First-principles data

PdBa₂H₄ [P1] / r2SCAN+rVV10 / bulk modulus 37 GPa
Ni₂Nb₃Si [Fd3̄m], (111)-oriented surface, spin polarization neglected / DFT (PBEsol) / surface energy per unit area 2.7 J/m^2
LiBi3O3SICl [P21/m] / HSE06 hybrid DFT / calculated direct band gap 2.15 eV
Ga₅Ti₂Ge [P4₂/nnm] / r2SCAN meta-GGA / bulk modulus 113 GPa
zircon-type ScPO₄, (100)-oriented surface / r2SCAN meta-GGA / surface energy per unit area 0.8 J/m^2
Ge₃Si [P3m1], (112̄0)-oriented surface / r2SCAN meta-GGA / ionization potential 4.9 eV
tetragonal SrC2 [I4/mmm] / r2SCAN meta-GGA / conduction-band density of states effective mass 0.89 mₑ / hole DOS mass 5.07 mₑ / smallest splitting between the lowest and next conduction bands near the conduction band minimum 4.32 eV / smallest principal value of the conduction-band effective mass tensor 0.36 mₑ / effective electron mass mn* in the direction of largest mass 0.58 mₑ / splitting between the spin-up and spin-down conduction band minima 0.00 eV
BaSr2Si3N6 [P21/c] / r2SCAN+rVV10 / bulk modulus 111 GPa
Pd11Ag24Te [Cm] / r2SCAN meta-GGA / D_calc 10.75 g/cm3 / E_compound − E_competing phases 31 meV atom⁻¹ / cohesive energy 3.30 eV/atom / total density of states (TDOS) at EF 0.29 per eV per atom
Nb₂GaLi₇O₁₀ [P1̄], (011̄)-oriented surface / r2SCAN meta-GGA / ionization potential 6.0 eV
Ta2NbN3 [P-62m] / r2SCAN meta-GGA / D_calc 12.73 g/cm3 / E_compound − E_competing phases 18 meV atom⁻¹ / cohesive energy 7.46 eV/atom / total density of states (TDOS) at EF 0.03 per eV per atom
LuCo2B2 [I4/mmm], (001) surface, no spin / r2SCAN meta-GGA / surface energy per unit area 2.2 J/m^2
V2O5 [Ama2] / r2SCAN meta-GGA / formation enthalpy -2.5 eV/atom [experimental value: V2O5 (Pmmn): formation enthalpy = -1558 kJ/mol (298 K)]
Bi₂Se₃ [P3̄1c] / vdW-DF3-opt2 / magnetic moment 0.0 Bohr magnetons per atom
TaTi₂O₆ [C2/m], (130)-oriented surface / r2SCAN+U / surface energy per unit area 1.2 J/m^2
Ga₂Cu₉Pt₄Ir [I4/mmm] / r2SCAN+rVV10 / D_calc 13.61 g/cm3 / E_compound − E_competing phases 71 meV atom⁻¹ / cohesive energy 4.92 eV/atom / total density of states (TDOS) at EF 0.40 per eV per atom
Lu3Ga2Al3O12 [Ia-3d] / r2SCAN meta-GGA / mean atomic volume 11 Å3/atom
Ba4ZrSe6 [R-3c], K on Ba's site / the study of a defect (r2SCAN, against HSE06's band edges, with one trapped carrier's self-interaction removed) / mid-gap defect formation energy in the most favourable chemical-potential limit -0.39 eV
Zr₃CaN₃H [Pm3̄m] / r2SCAN meta-GGA / formation enthalpy -1.3 eV/atom
CsLiCdSe2 [I-4m2] / r2SCAN+rVV10 / magnetic moment 0.0 Bohr magnetons per atom
SiC [P3̄m1], ion: Cu, by: interstitial, directions: 1 / r2SCAN (on a learned potential's structures, which DFT didn't relax again where its forces were small, with any size correction from that potential's own relaxations) / diffusion barrier of interstitial copper along the most favourable path 0.56 eV
GaCoNb₄ [P4/mcc] / r2SCAN meta-GGA / magnetic moment 0.0 Bohr magnetons per atom
CsSc6NiIr5Al2Te2 [P-4m2] / r2SCAN meta-GGA / formation enthalpy -1.1 eV/atom
Nd₃Cu₂ScS₄O₂₈Te₄ [P1] / r2SCAN+U (remark: 4f levels left out) / calculated band gap 2.6 eV